Calculated properties

Formula  Symmetry  System  Theory  Result
C5 Ti3 V1 W1  R3m  point defect B_{C} (site 4 of 5), substitution level 1/20  r2SCAN+SOC  density of states within about 0.4 eV of the Fermi level 0.329 states/eV per atom
Bi1 Nb2 Pd9  P4/mmm  point defect Ta_{Nb}, substitution level 1/4  DFT-r2SCAN  density of states within about 0.4 eV of the Fermi level 0.624 states/eV per atom
Co8 Mo1 Ta1 Ti2  Pmm2  -  vdW-DF2  density of states within about 0.4 eV of the Fermi level 1.630 states/eV per atom; spin polarisation near the Fermi level -7.53 %; largest spin moment on one atom 0.327 μB
Ag5 Cd1 Sr6 Y3  Pmc2₁  intermediate pair configuration  HSE12s  density of states within about 0.4 eV of the Fermi level 0.765 states/eV per atom
Mo3 Te8 V1  Pmm2  neutral interstitial vanadium, cell size N_atoms = 24  DFT (LDA)  density of states within about 0.4 eV of the Fermi level 0.393 states/eV per atom; net spin moment of the cell 0.000 μB; largest spin moment on one atom 0.000 μB
Ni3 P4 Pd1 Ti3  Pm  -  optPBE-vdW  density of states within about 0.4 eV of the Fermi level 0.473 states/eV per atom
As1 Ge3 La8 Te4  R3̄m  neutral point defect Va_{Te} (site 2 of 2), cell size N_atoms = 32  optPBE-vdW  density of states within about 0.4 eV of the Fermi level 0.420 states/eV per atom
B2 YIn  -  -  DFT-PBEsol  density of states within about 0.4 eV of the Fermi level 0.577 states/eV per atom